Simulation summary

Within PET-OMat-S (machine-learned potential), Co4 Nb1 Ru5 in P4/mmm is found to have a ΔE_f of 0.2 eV/atom.
Within GGA-PBEsol, Al1 Co4 Ti5 in P4/mmm ((110) biaxial strain, ε_∥ = -3%, ε_⊥ = 0) (remark: doubtful) is found to have a DOS near E_F (about ±0.2 eV) of 1.081 states/eV per atom, a spin polarization around the Fermi energy of 5.79 % and a strain energy per atom of 30.63 meV atom⁻¹.
Within MACE-MPA-0 (machine-learned potential), CuCa2GaTe4 in I-42m (remark: without LO-TO splitting) is found to have a highest-frequency Γ mode without LO–TO splitting of 191 1/cm.
Within HSE, Fe1 Pt3 in I4/mmm (-0.75% (001) biaxial strain) is found to have a calculated E_g of 0.0 eV.
Within GGA-PBEsol, In2 Se1 in C2/m (with the lattice vectors of In₂Te) is found to have a mean nearest-neighbour distance of 2.860 Å and a Se-site bond length averaged over the 5 nearest neighbours of 2.938 Å.
Co4 Nb1 Ru1 in F-43m was studied in LDA (remark: doubtful), where its ΔE_f equals -0.1 eV/atom.
Within rVV10, C₄H₁₀Se in P2₁ (P = 4 GPa) is found to have a lowest q = 0 optical phonon frequency ν_opt (minus sign if imaginary) of 48.35 1/cm.
C1 O1 S1 in R3m (-1% (10-10) biaxial strain) was studied in rVV10, where its atomic volume equals 20 A^3/atom.